We ran DFT-r2SCAN on an In atom (bonded to 5 O; to 6 O without the defect; 3.79 Å from the defect) at an O vacancy (charge +2; the missing O was bonded to 2 Ga and 2 Zn; nearest metals Ga at 2.0 Å, Zn at 2.4 Å, Ga at 2.8 Å, Zn at 2.9 Å and Zn at 3.3 Å) in a-InGaZnO (In:Ga:Zn = 1:4:1) (remark: not checked against measurements; a learned potential made the glass; without the cell's charged background, about 0.2 eV higher per unit of positive charge; with the core hole its sign may differ) and found that its In 1s binding energy shift without final-state effects, relative to the In average in the defect-free film is -0.46 eV and its In 1s BE shift (initial state only, same atom, defective minus pristine) is -0.03 eV.
We ran DFT-r2SCAN on an In atom (bonded to 5 O; 3.77 Å from the defect) at an O vacancy with one H 2.1 Å away (charge -1; as H on metal; the missing O was bonded to 1 In and 3 Zn; the metals nearest to the vacant site are Zn at 1.6 Å, Zn at 1.9 Å, In at 2.0 Å, Zn at 2.7 Å and Zn at 3.3 Å) in amorphous In-Ga-Zn oxide (In:Ga:Zn = 3:1:1) (remark: not checked against measurements; a learned potential made the glass; it may ionize in a larger cell; metals trap two of the electrons, and in HSE06 such forms are almost never as stable as charge +1; without the cell's charged background, about 0.2 eV higher per unit of positive charge; with the core hole its sign may differ) and found that its In 1s binding energy shift without final-state effects, relative to the In average in the defect-free film is 0.18 eV and its In 1s BE shift (initial state only, same atom, defective minus pristine) is 0.01 eV.
We ran DFT-r2SCAN on an In atom (with a share of the trapped electrons; neighbours O at 2.06, 2.10, 2.15 and 2.35 Å; nearest metal In at 2.97 Å; 1.94 Å from the defect) at an O vacancy (charge 0; the missing O was bonded to 4 In; nearest metals In at 1.6 Å, In at 1.9 Å, In at 2.0 Å, In at 2.7 Å and In at 3.6 Å) in a-InGaZnO (In:Ga:Zn = 4:1:1) (remark: not checked against measurements; a learned potential made the glass; with the core hole its sign may differ) and found that its In 1s binding energy shift without final-state effects, relative to the In average in the defect-free film is 0.72 eV and its In 1s BE shift (initial state only, same atom, defective minus pristine) is 0.49 eV.
When an In atom (bonded to 6 O; to 5 O without the defect; 3.49 Å from the defect) at interstitial H (charge -1; as a hydroxyl; nearest metals Zn at 2.3 Å, Zn at 2.5 Å, Zn at 2.5 Å, Zn at 2.6 Å and Zn at 2.9 Å) in a-InGaZnO (In:Ga:Zn = 1:1:4) is calculated with DFT-r2SCAN (remark: not checked against measurements; a learned potential made the glass; metals trap two of the electrons, and in HSE06 such forms are almost never as stable as charge +1; includes a lasting rearrangement of the glass; without the cell's charged background, about 0.2 eV higher per unit of positive charge; with the core hole its sign may differ), the In 1s binding energy shift without final-state effects, relative to the In average in the defect-free film is -0.28 eV and the In 1s BE shift (initial state only, same atom, defective minus pristine) is -0.36 eV.
When an In atom (bonded to 5 O; 3.89 Å from the defect) at an O vacancy (charge +2; the missing O was bonded to 4 In; nearest metals In at 2.2 Å, In at 2.4 Å, In at 2.7 Å, In at 2.8 Å and In at 3.5 Å) in a-InGaZnO (In:Ga:Zn = 10:1:1) is calculated with DFT-r2SCAN (remark: not checked against measurements; a learned potential made the glass; without the cell's charged background, about 0.2 eV higher per unit of positive charge; with the core hole its sign may differ), the In 1s binding energy shift without final-state effects, relative to the In average in the defect-free film is 0.00 eV and the In 1s BE shift (initial state only, same atom, defective minus pristine) is 0.07 eV.
When an In atom (bonded to 5 O; 3.55 Å from the defect) at an O vacancy holding one H (charge -1; as H on metal; the missing O was bonded to 3 In; nearest metals In at 1.8 Å, In at 2.1 Å, In at 2.7 Å, In at 3.5 Å and In at 3.6 Å) in amorphous indium zinc oxide with an atomic In:Zn ratio of 2:1 is calculated with DFT-r2SCAN (remark: not checked against measurements; a learned potential made the glass; it may ionize in a larger cell; metals trap two of the electrons, and in HSE06 such forms are almost never as stable as charge +1; without the cell's charged background, about 0.2 eV higher per unit of positive charge; with the core hole its sign may differ), the In 1s binding energy shift without final-state effects, relative to the In average in the defect-free film is -0.14 eV and the In 1s BE shift (initial state only, same atom, defective minus pristine) is 0.12 eV.
When an In atom (bonded to 6 O; 3.83 Å from the defect) at an O vacancy (charge +2; the missing O was bonded to 1 In and 2 Ga; nearest metals Ga at 2.4 Å, In at 2.5 Å, Ga at 2.5 Å, Zn at 2.9 Å and Zn at 3.3 Å) in a-InGaZnO (In:Ga:Zn = 1:3:2) is calculated with DFT-r2SCAN (remark: not checked against measurements; a learned potential made the glass; without the cell's charged background, about 0.2 eV higher per unit of positive charge; with the core hole its sign may differ), the In 1s binding energy shift without final-state effects, relative to the In average in the defect-free film is -0.26 eV and the In 1s BE shift (initial state only, same atom, defective minus pristine) is -0.01 eV.
We ran DFT-r2SCAN on an In atom (bonded to 5 O; 3.90 Å from the defect) at an O vacancy (charge 0; the missing O was bonded to 3 Ga; nearest metals Ga at 1.5 Å, In at 2.2 Å, Ga at 2.8 Å, Ga at 2.9 Å and Ga at 3.4 Å) in amorphous indium gallium oxide with an atomic In:Ga ratio of 1:2 (remark: not checked against measurements; a learned potential made the glass; with the core hole its sign may differ) and found that its In 1s binding energy shift without final-state effects, relative to the In average in the defect-free film is 0.24 eV and its In 1s BE shift (initial state only, same atom, defective minus pristine) is 0.02 eV.
When an In atom (bonded to 5 O; 3.53 Å from the defect) at interstitial H (charge -1; as H on metal; nearest metals Ga at 1.7 Å, Zn at 1.7 Å, Ga at 2.5 Å, In at 3.5 Å and In at 3.6 Å) in a-InGaZnO (In:Ga:Zn = 2:3:1) is calculated with DFT-r2SCAN (remark: not checked against measurements; a learned potential made the glass; usually not the lowest form at this charge; includes a lasting rearrangement of the glass; without the cell's charged background, about 0.2 eV higher per unit of positive charge; with the core hole its sign may differ), the In 1s binding energy shift without final-state effects, relative to the In average in the defect-free film is -0.31 eV and the In 1s BE shift (initial state only, same atom, defective minus pristine) is 0.00 eV.
When an In atom (bonded to 5 O; 3.48 Å from the defect) at interstitial H (charge +1; as a hydroxyl; nearest metals In at 2.7 Å, In at 2.7 Å, In at 2.8 Å, Ga at 3.1 Å and In at 3.5 Å) in amorphous In-Ga oxide (In:Ga = 3:1) is calculated with DFT-r2SCAN (remark: not checked against measurements; a learned potential made the glass; without the cell's charged background, about 0.2 eV higher per unit of positive charge; with the core hole its sign may differ), the In 1s binding energy shift without final-state effects, relative to the In average in the defect-free film is 0.19 eV and the In 1s BE shift (initial state only, same atom, defective minus pristine) is 0.01 eV.
When an In atom (bonded to 4 O; 3.23 Å from the defect) at an O vacancy (charge +2; the missing O was bonded to 4 Zn; nearest metals Zn at 2.1 Å, Zn at 2.4 Å, Zn at 2.5 Å, Zn at 3.1 Å and Zn at 3.2 Å) in amorphous indium zinc oxide with an atomic In:Zn ratio of 1:5 is calculated with DFT-r2SCAN (remark: not checked against measurements; a learned potential made the glass; includes a lasting rearrangement of the glass; without the cell's charged background, about 0.2 eV higher per unit of positive charge; with the core hole its sign may differ), the In 1s binding energy shift without final-state effects, relative to the In average in the defect-free film is 0.13 eV and the In 1s BE shift (initial state only, same atom, defective minus pristine) is -0.20 eV.
We ran DFT-r2SCAN on an In atom (bonded to 4 O; to 5 O without the defect; 2.60 Å from the defect) at an O vacancy (charge +2; the missing O was bonded to 2 In, 1 Ga and 1 Zn; nearest metals Zn at 2.0 Å, Ga at 2.5 Å, In at 2.6 Å, In at 2.7 Å and Ga at 2.8 Å) in a-InGaZnO (In:Ga:Zn = 2:1:2) (remark: not checked against measurements; a learned potential made the glass; without the cell's charged background, about 0.2 eV higher per unit of positive charge; with the core hole its sign may differ) and found that its In 1s binding energy shift without final-state effects, relative to the In average in the defect-free film is 0.72 eV and its In 1s BE shift (initial state only, same atom, defective minus pristine) is 0.48 eV.